DFT results

When a monoclinic Ag<sub>2</sub>In<sub>2</sub>TeSe<sub>3</sub>(110) slab (C2, #5) (Te termination above In and, on the other side, Ag termination above Se) is calculated with r2SCAN+rVV10, the surface energy averaged over both terminations is 0.44 J m⁻² and the isotropic part of the mean tensile surface stress is 0.3 N/m. We ran r²SCAN on the (10-11) surface of Co5Ni (P-62m) (ending in half a plane of Co over Co, Co and Ni) and found that its E<sub>vac</sub> − E<sub>F</sub> is 4.31 eV. When the neutral Mg vacancy (V<sub>Mg</sub>) in orthorhombic MgHg<sub>2</sub>Se<sub>2</sub>S (Cmc2<sub>1</sub>, #36) (at the Mg-rich extreme) is calculated with r2SCAN+rVV10, the Δμ<sub>tot</sub> is 0.0 μB. We ran r2SCAN+rVV10 with HSE06 band edges on substitutional N on the Te site (N<sub>Te</sub>) in tetragonal Mg<sub>2</sub>CdZn<sub>2</sub>Te<sub>5</sub> (I-4m2, #119) (Wyckoff 2c, x = 0, y = 0.5, z = 0.25, in the chemical potential limit that most favors the defect) and found that its defect formation energy at mid-gap is 1.11 eV. We ran r²SCAN on a monoclinic LiMo<sub>2</sub>SbO<sub>8</sub>(20-1) slab (C2/c, #15) (O termination above a half-occupied layer of Sb and 2 O) and found that its surface energy averaged over both terminations is 0.39 J m⁻² and its isotropic part of the mean tensile surface stress is -1.1 N/m. When substitutional F on the Te site (F<sub>Te</sub>) in orthorhombic BaCuScTe<sub>2</sub>Se (Cmcm, #63) is calculated with DD-RSH-CAM, the donor level (0/+) above E<sub>v</sub> is 1.21 eV and the donor level (0/+) below E<sub>c</sub> is 0.02 eV. We ran r2SCAN+rVV10 with HSE06 band edges on Cl on Se's site in BiAl2Se4 (P4/nnc) and found that its ZPL (h⁺ capture at q = 0) is 2.10 eV, its Franck–Condon shift for hole capture at charge 0 is 0.72 eV, its average phonon energy ⟨ħω⟩ for hole trapping at a defect of charge 0 is 21 meV, its HR factor S, lower limit (h⁺ capture, charge state 0) is 34.9, its classical barrier ΔE<sub>b</sub> for non-radiative hole capture in the 0 charge state is 0.66 eV and its luminescence band maximum for radiative capture of a hole by the defect with charge 0 is 1.38 eV. When a monoclinic Pd<sub>2</sub>Se(010) slab (C2/c, #15) (Se termination above 2 Pd) is calculated with r²SCAN, the surface energy per unit area is 0.77 J m⁻². When interstitial Ca (Ca<sub>i</sub>) diffusion in AlAs (zinc-blende, 2+ charge state) is calculated with r²SCAN, the E<sub>mig</sub> for diffusion in three dimensions is 1.50 eV. When substitutional F on the O site (F<sub>O</sub>) in wolframite-type GaTaO<sub>4</sub> (at (x, y, z) = (0.23, 0.11, 0.92), Wyckoff 4g) is calculated with r2SCAN with HSE06 band edges, the unpaired electron number in the q = +1 state is 0.00, the unpaired electron number in the q = 0 state is 1 and the unpaired electron number in the q = -1 state is 0.00. We ran r²SCAN on the (10-1) surface of MgGe(PO4)2 (C2/m) (ending in O over 3 O) and found that its surface energy per unit area is 0.81 J m⁻². When a vacancy-ordered double perovskite Cs<sub>2</sub>SnI<sub>6</sub>(331) slab (CsI<sub>3</sub> termination above Sn, from the bulk band edges) is calculated with r2SCAN+rVV10, the CBM depth below vacuum is 5.44 eV. We ran r2SCAN+rVV10 on a hole trapped by its own lattice distortion in L-SbOF (Pnma, #62) and found that its polaron self-trapping energy is 0.21 eV, its trap level above the valence band edge is 1.28 eV, its lattice deformation energy is 1.07 eV and its hopping activation energy E<sub>a</sub> is 0.15 eV. When the Ag vacancy (V<sub>Ag</sub>) in tetragonal AgMg<sub>2</sub>GaTe<sub>4</sub> (I-42m, #121) is calculated with r2SCAN+rVV10 with HSE06 band edges (remark: further charges may be stable), the unpaired electron number in the q = 0 state is 1 and the unpaired electron number in the q = -1 state is 0.00. We ran r2SCAN+rVV10 with HSE06 band edges on the O vacancy (V<sub>O</sub>) in tetragonal CsAgO (I4/mmm, #139) (in the growth regime where the defect forms most readily) (remark: further charges may be stable) and found that its defect formation energy at mid-gap is 1.57 eV. When a neutral Mn vacancy in Mn4Al11 (P-1) (site 2i at 0.32 0.86 0.6, Mn-rich) is calculated with r²SCAN, the formation energy without structural relaxation is 1.87 eV and the Δμ<sub>tot</sub> is -4.1 μB. We ran r²SCAN on a tetragonal Ca<sub>7</sub>Ni<sub>4</sub>Sn<sub>13</sub>(110) slab (P4/m, #83) (Ca<sub>3</sub>Sn termination above Sn) and found that its E<sub>vac</sub> − E<sub>F</sub> is 2.46 eV. When the (001) surface of CsMgCl3·6H2O (C2/c) (ending in half a plane of CsCl2 over H, from the bulk band edges) is calculated with HSE, the valence band maximum below the vacuum level is 7.79 eV. When a monoclinic Ca<sub>2</sub>Ag<sub>3</sub>Au(010) slab (Cm, #8) (Ca<sub>2</sub>Ag<sub>3</sub>Au termination above Ca<sub>2</sub>Ag<sub>3</sub>Au) is calculated with r²SCAN, the directionally averaged tensile surface stress is 0.5 N/m. We ran r²SCAN on a triclinic ZnVO<sub>3</sub>(01-2) slab (P-1, #2) (2 O termination above ZnV, 2 O and VO<sub>2</sub>) and found that its E<sub>vac</sub> − E<sub>F</sub> is 5.05 eV. We ran r2SCAN with HSE06 band edges on Mo vacancy in wolframite-type MgMoO4 (P2/c) and found that its unpaired electron number in the q = +4 state is 2, its unpaired electron number in the q = +3 state is 1, its unpaired electron number in the q = +2 state is 0.00, its unpaired electron number in the q = +1 state is 1, its unpaired electron number in the q = 0 state is 0.00 and its unpaired electron number in the q = -1 state is 1. When a cubic ZnMo<sub>2</sub>O<sub>4</sub>(110) slab (Fd-3m, #227) (a half-occupied layer of MoO<sub>2</sub> termination above ZnMoO<sub>2</sub>, MoO<sub>2</sub> and ZnMoO<sub>2</sub>) is calculated with r2SCAN+U, the surface energy per unit area is 1.94 J m⁻². We ran r²SCAN on a tetragonal Ta<sub>5</sub>Ni<sub>4</sub>P<sub>4</sub>(110) slab (I4/m, #87) (Ni termination above Ta) and found that its directionally averaged tensile surface stress is -0.1 N/m. We ran r²SCAN on a monoclinic Sc<sub>2</sub>Mn<sub>3</sub>Ru(001) slab (C2/m, #12) (3 Mn termination above Sc and, on the other side, Sc termination above Ru) and found that its surface energy averaged over both terminations is 1.91 J m⁻² and its isotropic part of the mean tensile surface stress is 0.7 N/m.